[DFT (PBEsol)] sodium silver bismuth chloride (NaAg2BiCl6) [No. 146]: VRH shear modulus G = 6.07 GPa, Hill-averaged Young's modulus = 17.11 GPa, stiffness matrix element C11 = 41.56 GPa, stiffness matrix element C12 = 29.87 GPa, stiffness matrix element C13 = 26.81 GPa, stiffness matrix element C33 = 35.31 GPa
[DD-RSH-CAM] Ba2GaO3Cl [P4/nmm], on the lattice of Ba2ScO3Cl: theoretical energy band gap = 4.4 eV
[PET-OMat-S (machine-learned potential)] RbIO3 [No. 31], cell parameters taken from CsIO3 (remark: without LO-TO splitting): maximum zone-center phonon frequency (no LO-TO splitting) = 760 1/cm
[DFT (PBEsol)] Zn6Se2Te3S [No. 5]: E_f = -0.3 eV per atom
[GW (G₀W₀@HSE06)] orthorhombic SnCd2O4: theoretical energy band gap = 2.1 eV
[DFT (PBEsol)] AgHg2GaSe2S2 [Fmm2]: E_f = -0.3 eV per atom
[sX-LDA] pyrite-type PtN2: theoretical minimum vertical band gap = 2.127 eV
[PET-OMAD-S (machine-learned potential)] scandium lithium indium silicide (Sc3LiIn3Si2) [No. 189]: frequency of the lowest Γ-point optical mode (negative values denote imaginary frequencies) = 97.29 1/cm
[DFT (r2SCAN)] MgTiCuZn [F-43m], +1% biaxial strain in the (110) plane: mean density of states in a window of roughly ±0.2 eV centred on E_F = 0.506 states/eV per atom, mean Fermi velocity ⟨v_F⟩ = 4.363 10⁵ m/s, strain energy per atom = 2.066 meV/atom, ⟨σ_∥⟩ (tension positive) = 2.127 GPa
[MS-B86bl] TaPd [P4/nmm]: volume per atom = 16 Å3/atom
[DFT (PBEsol)] NiAs-type SnCu [P63/mmc], +2.4% biaxial strain in the (10-10) plane: frequency of the lowest Γ-point optical mode (negative values denote imaginary frequencies) = 108.3 1/cm
[OFR2] Pt-Cd-Cu compound Pt3Cd2Cu [No. 164]: E_f = -0.2 eV per atom
[TPSS] hafnium zirconium tin carbide (HfZrSnC) [No. 186]: E_f = -0.9 eV per atom
[DFT (PBEsol)] SnCN2 [No. 194]: B_0 = 62 GPa
[revTPSS] CaAgAl4 [F-43m] (remark: doubtful): mean density of states in a window of roughly ±0.2 eV centred on E_F = 0.676 states/eV per atom
[PET-OMat-S (machine-learned potential)] chromium platinum gallium sulfide (Cr4PtGaS8) [No. 216]: E_f = -0.6 eV per atom